Relaxed structures from a DFT study of the ligand transfer F* + BCl3 → Cl* + BFCl2, which hands Cl to the added Hf atom (originally bonded to 6 F) on HfF4(100) with one added HfF4 unit

They can include metastable forms and reference structures, such as a clean host or a free molecule. Learned potentials proposed many of the starting structures, and made any amorphous part.

A slab (BCl3F132Hf33), relaxed in r2SCAN+rVV10 with the first 54 atoms held:
169
Lattice="12.5099 0 0 -3.1301 12.1119 0 0 0 30" pbc="T T F"
F 6.862 3.337 6
F -0.847 4.198 6.009
F -0.958 9.393 6
F 3.844 10.254 6.009
F 12.185 1.041 6.611
F 3.534 3.062 6.595
F 4.365 7.097 6.611
F 8.224 9.118 6.595
F 9.27 5.714 6.898
F 1.45 11.769 6.898
F 7.005 0.626 7.086
F -0.815 6.682 7.086
F 9.272 3.13 7.294
F 1.452 9.186 7.294
Hf 7.364 2.529 7.61
Hf 10.753 4.718 7.566
Hf -0.456 8.585 7.61
Hf 2.933 10.774 7.566
F 1.586 2.205 8.095
F 6.276 8.261 8.095
F 4.196 5.037 8.199
F 8.885 11.093 8.199
F 5.468 2.561 8.308
F 10.158 8.617 8.308
F 11.482 2.902 8.389
F 3.661 8.958 8.389
Hf -0.117 1.059 8.47
Hf 3.429 3.119 8.461
Hf 4.573 7.115 8.47
Hf 8.118 9.175 8.461
F 7.421 4.031 8.985
F -0.319 5.206 9.028
F -0.399 10.087 8.985
F 4.371 11.262 9.028
F 1.973 4.347 9.243
F 6.662 10.404 9.243
F 10.512 0.708 9.254
F 3.602 1.217 9.28
F 8.157 1.512 9.276
F 6.129 6.044 9.302
F 2.691 6.764 9.254
F 8.292 7.274 9.28
F 0.337 7.568 9.277
F -1.691 12.1 9.302
F 9.638 5.04 9.384
F 1.818 11.096 9.384
F 0.243 1.979 10.409
F 4.248 3.604 10.396
Hf 7.881 5.522 10.368
Hf 1.084 5.927 10.354
F 4.932 8.034 10.409
F 8.938 9.661 10.396
Hf 0.06 11.578 10.368
Hf 5.774 11.983 10.354
F 7.165 0.314 11.415
F 6.288 4.597 11.419
F 2.779 5.393 11.414
F -0.656 6.388 11.416
F 0.852 9.923 11.396
F -1.522 10.654 11.42
F 7.45 11.443 11.419
F 4.657 0.385 11.51
F 2.289 0.934 11.511
F 9.452 1.513 11.52
F 8.665 3.914 11.47
F 0.613 4.205 11.467
F 9.356 6.441 11.509
F 6.979 6.979 11.512
F 1.625 7.554 11.537
F 5.288 10.254 11.451
F -0.015 0.388 12.295
Hf 0.914 2.271 12.335
Hf 4.388 4.424 12.314
F 4.701 6.436 12.333
Hf 5.609 8.325 12.333
Hf 9.071 10.482 12.303
F 2.793 3.081 12.394
F 7.475 9.133 12.357
F 5.19 2.571 12.73
F 11.433 2.576 12.738
F 3.612 8.597 12.746
F 9.858 8.627 12.741
F 2.576 10.795 12.963
Hf 5.973 0.704 13.118
F 7.561 2.044 13.099
Hf 9.428 2.864 13.131
F 10.327 4.758 13.103
Hf 10.648 6.771 13.134
Hf 1.611 8.947 13.085
F -0.266 8.146 13.151
F 0.319 10.365 13.843
F 5.673 4.759 13.944
F -0.158 5.757 13.861
F 5.591 9.675 13.932
F -2.155 10.839 13.912
F 4.075 0.555 14.005
F 9.714 0.967 14.038
F 1.559 1.168 13.997
F 0.943 3.586 13.981
F 8.052 4.157 14.021
F 3.155 4.959 13.976
F 8.677 6.558 13.974
F 6.302 7.278 14.024
F 7.86 10.949 13.967
F 4.45 11.822 14.011
F 1.914 7.131 14.096
F 10.17 3.19 15.037
F 2.416 9.426 15.042
F 6.13 1.438 15.078
Hf 1.417 5.296 15.073
Hf 7.151 5.682 15.097
F -1.778 7.399 15.06
Hf 6.145 11.296 15.105
Hf -0.665 11.723 15.056
F -0.943 9.764 15.837
F 5.373 6.126 16.124
F 0.414 6.764 16.112
F 6.984 9.685 16.069
F 8.374 0.703 16.248
F 2.807 1.321 16.168
F 2.389 3.777 16.157
F 6.676 3.907 16.23
F -0.134 4.364 16.172
F 8.852 5.146 16.184
F 4.5 10.406 16.184
F 1.04 11.299 16.216
F 2.753 6.24 16.444
F 7.573 7.222 16.425
F -2.25 11.862 16.371
F 7.594 12.072 16.387
Hf 2.585 10.181 16.944
Hf 6.937 1.987 16.983
Hf 10.469 4.087 16.97
F 11.364 2.203 17.111
Hf -0.915 8.043 17.062
F 1.1 8.823 17.083
F 4.913 2.289 17.183
F 10.791 6.087 17.238
F 8.767 2.906 17.26
F 9.625 8.479 17.28
F 3.118 12.104 17.385
F 3.59 8.496 17.613
Hf 2.978 2.696 17.82
Hf 4.196 6.505 17.84
Hf 12.077 0.431 17.909
F 4.28 4.515 17.892
Hf 7.56 8.71 17.914
F 1.097 1.816 18.024
F 8.512 10.539 18.148
F -0.838 9.922 18.281
F 5.982 7.214 18.364
F 3.31 0.737 18.539
F 6.071 9.752 18.521
F 1.951 4.035 18.71
F 10.569 4.026 18.838
F -0.395 7.508 18.794
F 1.651 10.558 18.786
F 6.932 2.045 18.86
F -2.114 11.752 19.261
F 11 0.8 19.395
F 8.248 8.043 19.534
F 3.474 6.512 19.564
Hf -0.177 11.166 19.679
Cl 4.253 2.884 20.243
F 4.633 0.2 20.647
B 4.119 1.347 21.339
Cl -0.196 9.623 21.388
Cl 2.265 0.896 21.482
F 4.703 1.553 22.503

A slab (BCl3F132Hf33), relaxed in r2SCAN+rVV10 with the first 54 atoms held:
169
Lattice="12.5099 0 0 -3.1301 12.1119 0 0 0 30" pbc="T T F"
F 6.862 3.337 6
F -0.847 4.198 6.009
F -0.958 9.393 6
F 3.844 10.254 6.009
F 12.185 1.041 6.611
F 3.534 3.062 6.595
F 4.365 7.097 6.611
F 8.224 9.118 6.595
F 9.27 5.714 6.898
F 1.45 11.769 6.898
F 7.005 0.626 7.086
F -0.815 6.682 7.086
F 9.272 3.13 7.294
F 1.452 9.186 7.294
Hf 7.364 2.529 7.61
Hf 10.753 4.718 7.566
Hf -0.456 8.585 7.61
Hf 2.933 10.774 7.566
F 1.586 2.205 8.095
F 6.276 8.261 8.095
F 4.196 5.037 8.199
F 8.885 11.093 8.199
F 5.468 2.561 8.308
F 10.158 8.617 8.308
F 11.482 2.902 8.389
F 3.661 8.958 8.389
Hf -0.117 1.059 8.47
Hf 3.429 3.119 8.461
Hf 4.573 7.115 8.47
Hf 8.118 9.175 8.461
F 7.421 4.031 8.985
F -0.319 5.206 9.028
F -0.399 10.087 8.985
F 4.371 11.262 9.028
F 1.973 4.347 9.243
F 6.662 10.404 9.243
F 10.512 0.708 9.254
F 3.602 1.217 9.28
F 8.157 1.512 9.276
F 6.129 6.044 9.302
F 2.691 6.764 9.254
F 8.292 7.274 9.28
F 0.337 7.568 9.277
F -1.691 12.1 9.302
F 9.638 5.04 9.384
F 1.818 11.096 9.384
F 0.243 1.979 10.409
F 4.248 3.604 10.396
Hf 7.881 5.522 10.368
Hf 1.084 5.927 10.354
F 4.932 8.034 10.409
F 8.938 9.661 10.396
Hf 0.06 11.578 10.368
Hf 5.774 11.983 10.354
F 7.172 0.329 11.418
F 6.289 4.592 11.42
F 2.769 5.386 11.431
F -0.664 6.396 11.401
F 0.864 9.911 11.371
F -1.518 10.651 11.421
F 7.441 11.437 11.421
F 4.66 0.383 11.508
F 2.287 0.935 11.506
F 9.456 1.516 11.523
F 8.68 3.916 11.467
F 0.605 4.205 11.471
F 9.353 6.432 11.514
F 6.975 6.971 11.522
F 1.626 7.549 11.536
F 5.281 10.253 11.451
F -0.025 0.388 12.272
Hf 0.912 2.271 12.333
Hf 4.387 4.418 12.318
F 4.694 6.43 12.331
Hf 5.606 8.326 12.335
Hf 9.069 10.482 12.298
F 2.795 3.075 12.391
F 7.473 9.127 12.353
F 5.2 2.57 12.731
F 3.614 8.591 12.745
F 9.859 8.627 12.738
F 11.438 2.581 12.769
F 2.599 10.794 12.94
Hf 5.98 0.7 13.122
F 7.566 2.048 13.126
Hf 9.426 2.866 13.136
F 10.334 4.759 13.145
Hf 10.652 6.774 13.126
Hf 1.613 8.953 13.074
F -0.266 8.159 13.15
F -0.123 5.768 13.806
F 0.322 10.406 13.762
F 5.66 4.759 13.947
F 5.598 9.679 13.934
F -2.172 10.846 13.906
F 4.09 0.564 13.988
F 9.729 0.955 14.026
F 1.546 1.149 13.971
F 0.968 3.574 13.999
F 8.043 4.198 13.972
F 3.154 4.919 14.022
F 8.668 6.589 13.977
F 6.266 7.275 14.043
F 7.863 10.939 13.962
F 4.463 11.825 14.017
F 1.914 7.139 14.09
F 2.412 9.446 15.024
Hf -0.658 11.711 15.027
F 6.143 1.408 15.1
F 10.066 3.156 15.075
Hf 1.397 5.31 15.069
Hf 7.148 5.684 15.087
F -1.759 7.353 15.053
Hf 6.162 11.304 15.108
F -0.908 9.722 15.712
F 2.833 1.363 16.048
F -0.265 4.389 16.057
F 0.416 6.743 16.142
F 6.989 9.699 16.074
F 6.713 3.859 16.184
F 8.834 5.157 16.188
F 5.388 6.025 16.178
F 4.499 10.425 16.185
F 1.047 11.303 16.186
F 8.42 0.709 16.276
F 2.17 3.871 16.385
F 2.792 6.301 16.375
F 7.533 7.227 16.424
F -2.188 11.867 16.4
F 7.658 12.078 16.368
Hf 2.58 10.19 16.941
Hf 6.965 1.975 16.996
Hf 10.438 4.111 16.986
Hf -0.928 8.078 17.045
F 1.109 8.826 17.05
F 4.927 2.322 17.149
F 11.339 2.231 17.164
F 9.598 8.482 17.185
F 8.759 2.92 17.349
F 10.769 6.112 17.267
F 6.25 -0.001 17.407
F 3.603 8.512 17.598
Hf 3.03 2.581 17.781
Hf 4.178 6.524 17.825
Hf 12.103 0.451 17.925
F 1.097 1.913 17.95
F 4.06 4.519 17.938
Hf 7.586 8.728 17.909
F -0.913 9.955 18.104
F 8.607 10.541 18.149
F 3.359 0.625 18.363
F 5.945 7.261 18.364
F 6.138 9.805 18.545
F -0.387 7.568 18.778
F 1.663 10.501 18.805
F 6.833 2.109 18.864
F 10.574 4.101 18.864
F 0.936 4.545 18.946
F 10.878 0.703 19.316
F -2.065 11.92 19.344
F 3.365 6.544 19.512
F 8.285 7.981 19.487
F 3.032 2.903 19.634
Hf -0.189 11.1 19.67
B 0.591 4.447 20.239
F -0.677 9.68 20.791
Cl 0.154 2.888 20.871
Cl 0.61 5.861 21.22
Cl 3.837 0.281 21.386

A slab (ClF131Hf33), relaxed in r2SCAN+rVV10 with the first 54 atoms held:
165
Lattice="12.5099 0 0 -3.1301 12.1119 0 0 0 30" pbc="T T F"
F 6.862 3.337 6
F -0.847 4.198 6.009
F -0.958 9.393 6
F 3.844 10.254 6.009
F 12.185 1.041 6.611
F 3.534 3.062 6.595
F 4.365 7.097 6.611
F 8.224 9.118 6.595
F 9.27 5.714 6.898
F 1.45 11.769 6.898
F 7.005 0.626 7.086
F -0.815 6.682 7.086
F 9.272 3.13 7.294
F 1.452 9.186 7.294
Hf 7.364 2.529 7.61
Hf 10.753 4.718 7.566
Hf -0.456 8.585 7.61
Hf 2.933 10.774 7.566
F 1.586 2.205 8.095
F 6.276 8.261 8.095
F 4.196 5.037 8.199
F 8.885 11.093 8.199
F 5.468 2.561 8.308
F 10.158 8.617 8.308
F 11.482 2.902 8.389
F 3.661 8.958 8.389
Hf -0.117 1.059 8.47
Hf 3.429 3.119 8.461
Hf 4.573 7.115 8.47
Hf 8.118 9.175 8.461
F 7.421 4.031 8.985
F -0.319 5.206 9.028
F -0.399 10.087 8.985
F 4.371 11.262 9.028
F 1.973 4.347 9.243
F 6.662 10.404 9.243
F 10.512 0.708 9.254
F 3.602 1.217 9.28
F 8.157 1.512 9.276
F 6.129 6.044 9.302
F 2.691 6.764 9.254
F 8.292 7.274 9.28
F 0.337 7.568 9.277
F -1.691 12.1 9.302
F 9.638 5.04 9.384
F 1.818 11.096 9.384
F 0.243 1.979 10.409
F 4.248 3.604 10.396
Hf 7.881 5.522 10.368
Hf 1.084 5.927 10.354
F 4.932 8.034 10.409
F 8.938 9.661 10.396
Hf 0.06 11.578 10.368
Hf 5.774 11.983 10.354
F 7.173 0.334 11.419
F 6.29 4.59 11.42
F 2.769 5.385 11.432
F -0.666 6.396 11.399
F 0.864 9.911 11.37
F 5.279 10.254 11.45
F -1.517 10.651 11.422
F 7.439 11.436 11.422
F 4.66 0.384 11.507
F 2.287 0.935 11.506
F 9.456 1.516 11.521
F 8.684 3.912 11.459
F 0.605 4.204 11.472
F 9.35 6.43 11.519
F 6.974 6.969 11.522
F 1.627 7.549 11.536
F -0.026 0.387 12.27
Hf 0.912 2.27 12.333
Hf 4.388 4.418 12.319
F 4.694 6.43 12.331
Hf 5.606 8.325 12.335
F 7.473 9.125 12.349
Hf 9.068 10.482 12.299
F 2.796 3.074 12.392
F 5.202 2.57 12.732
F 3.614 8.591 12.744
F 9.861 8.628 12.735
F 11.439 2.581 12.774
F 2.598 10.794 12.936
Hf 5.98 0.7 13.124
F 7.566 2.051 13.138
Hf 9.424 2.867 13.131
F 10.338 4.761 13.147
Hf 10.653 6.776 13.129
F -0.266 8.16 13.145
Hf 1.614 8.955 13.073
F -0.115 5.771 13.796
F 0.322 10.402 13.767
F 8.04 4.221 13.944
F 5.656 4.76 13.948
F 5.596 9.677 13.931
F -2.169 10.841 13.908
F 4.085 0.564 13.983
F 9.733 0.947 14.019
F 1.541 1.145 13.968
F 0.975 3.572 14.003
F 3.154 4.916 14.025
F 8.677 6.602 13.99
F 6.268 7.274 14.043
F 7.865 10.93 13.963
F 4.464 11.824 14.01
F 1.915 7.143 14.09
F 2.412 9.452 15.023
Hf -0.656 11.71 15.026
F 6.138 1.393 15.104
F 10.033 3.155 15.07
Hf 1.398 5.315 15.061
Hf 7.152 5.685 15.087
F -1.741 7.356 15.056
Hf 6.16 11.3 15.103
F -0.903 9.729 15.733
F 2.823 1.38 16.034
F -0.277 4.39 16.035
F 6.979 9.686 16.072
F 6.725 3.843 16.164
F 8.826 5.151 16.19
F 5.399 6.011 16.186
F 0.424 6.732 16.155
F 4.498 10.436 16.18
F 1.049 11.313 16.188
F 8.427 0.72 16.27
F 2.147 3.897 16.423
F 2.811 6.303 16.355
F 7.533 7.226 16.436
F -2.177 11.866 16.403
F 7.649 12.048 16.369
Hf 2.58 10.192 16.944
Hf 6.97 1.974 16.999
Hf 10.441 4.1 16.983
F 1.112 8.825 17.048
F 11.324 2.198 17.075
Hf -0.924 8.069 17.061
F 4.934 2.326 17.154
F 9.601 8.493 17.193
F 10.752 6.107 17.271
F 6.256 0 17.412
F 8.76 2.927 17.382
F 3.615 8.517 17.582
Hf 3.028 2.582 17.771
Hf 4.175 6.524 17.825
Hf 12.104 0.463 17.905
F 1.066 1.949 17.923
Hf 7.586 8.734 17.912
F 4.074 4.514 17.958
F -0.901 9.92 18.145
F 8.594 10.556 18.168
F 3.358 0.641 18.349
F 5.935 7.261 18.38
F 6.133 9.806 18.546
F 10.722 4.026 18.835
F -0.351 7.521 18.772
F 1.662 10.509 18.805
F 6.83 2.108 18.866
F -2.043 11.955 19.311
F 10.977 0.802 19.355
F 3.267 6.557 19.462
F 8.289 7.982 19.485
F 2.823 2.957 19.597
Hf -0.187 11.129 19.679
F 3.778 0.181 20.9
Cl -0.793 9.559 21.261
